First-principles data

## hexagonal Ti6CuGa2 in P-62m, neutral vacancy on the titanium sublattice (V_{Ti}) (12-fold site), 27-atom cell
DFT (r2SCAN) results
DOS near E_F (about ±0.4 eV): 1.119 states/eV per atom